Calculated properties

HgZn$_{7}$Se$_{8}$ [Pm, No. 6] was studied in DFT (PBE), where its volume equals 24.4 Å³ per atom.
NbVO$_{5}$ [Cm, No. 8] was studied in PET-MAD-S 1.6 (machine-learned potential), where its volume equals 13.1 Å³ per atom.
Within DFT (PBE), SnGeSi2O8 [P1] is found to have a volume of 17.4 Å³ per atom.
Within PBE+D3(BJ), NbSSe [R3m, No. 160] is found to have a volume of 19.6 Å³ per atom.